{"compound": "CsYSe2", "space_group": "No. 166", "method": "r²SCAN+rVV10", "K0 [GPa]": 40}
{"compound": "(111) Ba2LaBO5 surface", "space_group": "No. 140", "method": "r2SCAN", "ionization potential [eV]": 3.49}
{"compound": "YTiNi2", "space_group": "Amm2", "system": "no spin", "method": "r2SCAN", "volume [Å³ per atom]": 16.7}
{"compound": "Hf7Sn2N6", "space_group": "No. 187", "method": "r2SCAN", "net magnetization [μB per atom]": 0.00}